{"formula": "aqueous-phase conversion of [Hf(OH)₃(H₂O)₄]⁺ to [Hf(OH)₄(H₂O)₂] with release of H₂O and H⁺", "xc": "PBE0-D3(BJ)/SMD//B3LYP-D4 with 12 explicit outer waters", "remark": "the same calculation in ωB97M-V/SMD missed its lab check; the method's mean absolute error on like measurements is 2.2 log units", "pKa at 25 °C": 3.4}
{"formula": "formation of [TeOF₆]²⁻(aq) and H⁺(aq) from [TeF₆(OH)]⁻(aq)", "xc": "LC-ωPBE-D3(BJ)/SMD//B3LYP-D4 with no outer waters and a literature proton hydration energy", "remark": "the same calculation in ωB97M-V/SMD missed its lab check; the method's mean absolute error on like measurements is 4.1 log units", "pKa at 25 °C": 4.6}
{"formula": "loss of H⁺ from the N₂H₅⁺ cation to give neutral N₂H₄ in water", "case": "ligand, in any protonation state: hydrazine", "xc": "DLPNO-CCSD(T)/CBS//B3LYP-D4 plus ωB97M-V/SMD solvation with no outer waters and a literature proton hydration energy", "remark": "the same calculation in ωB97M-V/SMD missed its lab check; the method's mean absolute error on like measurements is 3.2 log units", "pKa at 25 °C": 7.6}
{"formula": "dissociation of C₆H₈O₇ into H⁺ and C₆H₇O₇⁻ in aqueous solution", "case": "ligand, in any protonation state: citrate", "xc": "ωB97M-V/SMD//B3LYP-D4 with 12 explicit outer waters plus a DLPNO-CCSD(T) correction found without them", "remark": "the method's mean absolute error on like measurements is 1.0 log units", "pKa at 25 °C": 3.4}
{"formula": "formation of the [WO₂(C₂H₃O₂)(OH)₂(H₂O)]⁻ anion by H⁺ release from aqueous [WO₂(C₂H₄O₂)(OH)₂(H₂O)]", "case": "ligand, in any protonation state: acetate", "xc": "ωB97M-V/SMD//B3LYP-D4 with no outer waters and a literature proton hydration energy", "remark": "this method missed its lab check; the method's mean absolute error on like measurements is 4.1 log units", "pKa at 25 °C": 0.1, "standard Gibbs energy of reaction at 25 °C [kJ/mol]": 0.5}
{"formula": "the aqueous equilibrium [Si(C2O4)(OH)3]⁻ + H2O ⇌ [Si(C2O4)(OH)4]²⁻ + H⁺", "case": "ligand, in any protonation state: oxalate", "xc": "ωB97M-V/SMD//B3LYP-D4 with 12 explicit outer waters plus a DLPNO-CCSD(T) correction found without them", "remark": "the same calculation in ωB97M-V/SMD missed its lab check; the method's mean absolute error on like measurements is 1.9 log units", "pKa at 25 °C": 10.1}
{"formula": "aqueous equilibrium [Ce(HO2)(H2O)7]³⁺ ⇌ [Ce(O2)(H2O)6]²⁺ + H2O + H⁺", "case": "ligand, in any protonation state: peroxide", "xc": "LC-ωPBE-D3(BJ)/SMD//B3LYP-D4 with no outer waters and a literature proton hydration energy", "remark": "the same calculation in ωB97M-V/SMD missed its lab check; the method's mean absolute error on like measurements is 4.1 log units; a structure keeps a stray imaginary mode", "pKa at 25 °C": -7.7}
{"formula": "formation of the [SeO₂(OH)]⁻ anion by H⁺ release from aqueous [SeO(OH)₂]", "xc": "DLPNO-CCSD(T)/CBS//B3LYP-D4 plus ωB97M-V/SMD solvation with no outer waters and a literature proton hydration energy", "remark": "the same calculation in ωB97M-V/SMD missed its lab check; the method's mean absolute error on like measurements is 4.4 log units", "pKa at 25 °C": 5.2}
{"formula": "acid dissociation [Fe(NO₃)(H₂O)₅]²⁺ ⇌ [Fe(NO₃)(OH)(H₂O)₄]⁺ + H⁺ in water", "case": "ligand, in any protonation state: nitrate", "xc": "ωB97M-V/SMD//B3LYP-D4 with 12 explicit outer waters", "remark": "this method missed its lab check; the method's mean absolute error on like measurements is 1.6 log units", "pKa at 25 °C": 2.2, "standard Gibbs energy of reaction at 25 °C [kJ/mol]": 12.4}
{"formula": "formation of the [TaOCl(OH)₃(H₂O)]⁻ anion by H⁺ release from aqueous [TaCl(OH)₄(H₂O)]", "xc": "PBE0-D3(BJ)/SMD//B3LYP-D4 with no outer waters and a literature proton hydration energy", "remark": "the same calculation in ωB97M-V/SMD missed its lab check; the method's mean absolute error on like measurements is 4.1 log units", "pKa at 25 °C": 5.7}
{"formula": "formation of [GeCl₃(OH)₂]⁻ from [GeCl₃(OH)] and H₂O in aqueous solution with release of H⁺", "xc": "r2SCAN-D4/SMD//B3LYP-D4 with 12 explicit outer waters", "remark": "the same calculation in ωB97M-V/SMD missed its lab check; the method's mean absolute error on like measurements is 2.6 log units; a structure keeps a stray imaginary mode", "pKa at 25 °C": -3.1}
{"formula": "acid dissociation [Cr(H₂PO₄)(H₂O)₅]²⁺ ⇌ [Cr(HPO₄)(H₂O)₅]⁺ + H⁺ in water", "case": "ligand, in any protonation state: phosphate", "xc": "PBE0-D3(BJ)/SMD//B3LYP-D4 with 12 explicit outer waters", "remark": "the same calculation in ωB97M-V/SMD missed its lab check; the method's mean absolute error on like measurements is 2.2 log units", "pKa at 25 °C": -2.9}
{"formula": "the aqueous equilibrium [WO2Cl2(OH)(H2O)]⁻ ⇌ [WO2Cl2(OH)2]²⁻ + H⁺", "xc": "PBE0-D3(BJ)/SMD//B3LYP-D4 with 12 explicit outer waters", "remark": "the same calculation in ωB97M-V/SMD missed its lab check; the method's mean absolute error on like measurements is 2.2 log units", "pKa at 25 °C": 1.0}
{"formula": "acid dissociation [RuO₃(OH)(H₂O)] ⇌ [RuO₄]⁻ + H₂O + H⁺ in aqueous solution", "xc": "LC-ωPBE-D3(BJ)/SMD//B3LYP-D4 with no outer waters and a literature proton hydration energy", "remark": "the same calculation in ωB97M-V/SMD missed its lab check; the method's mean absolute error on like measurements is 4.1 log units", "pKa at 25 °C": -3.3}
{"formula": "aqueous-phase conversion of [Fe(C₄H₄O₆)(H₂O)₄]⁺ to [Fe(C₄H₃O₆)(H₂O)₃] with release of H₂O and H⁺", "case": "ligand, in any protonation state: L-tartrate", "xc": "r2SCAN-D4/SMD//B3LYP-D4 with 12 explicit outer waters", "remark": "the same calculation in ωB97M-V/SMD missed its lab check; the method's mean absolute error on like measurements is 2.6 log units", "pKa at 25 °C": 1.6}
{"formula": "the aqueous equilibrium [Co(C3H3O4)(H2O)5]⁺ ⇌ [Co(C3H2O4)(H2O)4] + H2O + H⁺", "case": "ligand, in any protonation state: malonate", "xc": "PBE0-D3(BJ)/SMD//B3LYP-D4 with 12 explicit outer waters", "remark": "the same calculation in ωB97M-V/SMD missed its lab check; the method's mean absolute error on like measurements is 2.2 log units", "pKa at 25 °C": 0.1}